Simulation summary

Sn3CuO4 in #38, atomically thin sheet, 2 monolayers / r²SCAN+rVV10 / ⟨dNN⟩: 2.050 Å / separation of the outermost nuclei along the surface normal: 7.235 Å / average interlayer distance d: 4.804 Å
CaZnOS (calcium zinc oxysulfide) in #186, (11-20) surface plane, 5.6-Å-thick slab / HSEsol (remark: doubtful: it includes the strain energy of another functional's geometry) / surface energy σ: 0.9 J/m²
full-Heusler TiMn2Ge in Fm-3m, (110) surface, 6.1 Å film / GGA-PBEsol (remark: doubtful) / near-Fermi-level density of states (DOS, window half-width ≈ 0.2 eV): 0.838 states/eV per atom / electron spin polarization in an energy window around EF: -41.91 % / largest atomic spin magnetic moment: 2.229 Bohr magnetons
Fe4ZnGa(110) surface in #12, 10.5-Å-thick slab / HISS (remark: doubtful: it includes the strain energy of another functional's geometry) / surface energy σ: 1.5 J/m²
Sc2MoAl3 in #166 / r²SCAN / near-Fermi-level density of states (DOS, window half-width ≈ 0.4 eV): 0.674 states/eV per atom
Sc3Zr3MnSb2 in #189, point defect V_Sb×, 27-atom simulation cell, with respect to the elemental phases / r²SCAN / defect formation enthalpy ΔHf: 3.8 eV
LiLuC2O6 in #148, point defect In_Lu, site fraction 1/4 / r²SCAN / lattice parameter a: 4.782 Å / average bond length at the dopant site (6 nearest neighbors): 2.179 Å / ΔV_atom/V_atom: -1.140 %
MgTa2O6 (magnesium ditantalate) in #136, point defect C_O (site 1 of 2), site fraction 1/24 / r²SCAN / net spin magnetisation per cell: 2 Bohr magnetons / largest atomic spin magnetic moment: 1.079 Bohr magnetons
AgAu4Sn in #12 / GGA-PBEsol / near-Fermi-level density of states (DOS, window half-width ≈ 0.4 eV): 0.268 states/eV per atom / mixing energy relative to Ag5Sn and Au5Sn in the C2/m structure: -28.88 meV/atom
Au4GeSb3 in #221, point defect In_Au (next to 6 Sb), site fraction 1/16 / HISS / near-Fermi-level density of states (DOS, window half-width ≈ 0.4 eV): 0.342 states/eV per atom
MgSc6Ir5(001) surface in #71, 20.6-Å-thick slab / vdW-DF2 (remark: doubtful: it includes the strain energy of another functional's geometry) / surface energy σ: 1.3 J/m²
ScAgSe2 in P-3m1 / r²SCAN / lattice parameter a: 3.899 Å / c-axis lattice parameter: 6.625 Å
SrAuZn2Sn in #107 / HSE / elastic tensor component C33: 91.42 GPa / elastic tensor component C44: 20.00 GPa / Poisson's ratio from the Hill-averaged bulk and shear moduli: 0.330
Zr5CN4(010) surface in #71, 9.1-Å-thick slab / r²SCAN+D3(BJ)-ATM / near-Fermi-level density of states (DOS, window half-width ≈ 0.2 eV): 0.304 states/eV per atom
Nb5Co4Ru2Pt in #44 / SevenNet-0 (machine-learned potential) / highest zone-center phonon frequency of the computed cell: 191.3 cm^-1
Bi2InSbSTe5 in Pm / r²SCAN+rVV10 (remark: doubtful: it includes the strain energy of another functional's geometry) / mixing energy relative to Bi2Sb2STe5 and Bi2In2STe5 in the P2/m structure: -10.61 meV/atom
Ba2AuSi in #160 / GGA-PBEsol (remark: without LO-TO splitting) / maximum zone-center phonon frequency (no LO-TO splitting): 237 cm^-1
AgIn, (100)-oriented film, roughly 13 angstroms thick, using the ordered phase's crystallographic axes, outermost indium atoms replaced by aluminum / GGA-PBEsol / WF: 4.4 eV
IrNi in #166 / r²SCAN / atomic volume: 13 Å³ per atom
BaSrCdAs2 in #36 / r²SCAN / atomic volume: 31 Å³ per atom
gersdorffite-Pca21 (nickel sulfarsenide), (010) surface plane, 16.8-Å-thick slab / HSE / near-Fermi-level density of states (DOS, window half-width ≈ 0.2 eV): 0.419 states/eV per atom
FeCuO in P4/nmm, sheet, 1 layer / optB86b-vdW (remark: not the ground state; doubtful: it includes the strain energy of another functional's geometry) / formation energy per atom: -0.5 eV atom⁻¹
Y2RhSi2 in #127 / GGA-PBEsol / near-Fermi-level density of states (DOS, window half-width ≈ 0.2 eV): 0.507 states/eV per atom
Ti3TaC in #12, point defect B_C, site fraction 1/6 / r²SCAN+SOC / near-Fermi-level density of states (DOS, window half-width ≈ 0.4 eV): 0.894 states/eV per atom